DFT results

| Formula | Method | Remark | Harmonic specific heat at 100 K [kJ/(kg K)] | Harmonic specific heat at 150 K [kJ/(kg K)] | Harmonic specific heat at 200 K [kJ/(kg K)] | Harmonic specific heat at 250 K [kJ/(kg K)] | Harmonic specific heat at 300 K [kJ/(kg K)] | Harmonic specific heat at 400 K [kJ/(kg K)] |
|---|---|---|---|---|---|---|---|---|
| non-crystalline SnZnInOx (Sn:Zn:In = 56:23:21) | r2SCAN+rVV10 | a learned potential made the glass | 0.170 | 0.248 | 0.309 | 0.355 | 0.387 | 0.429 |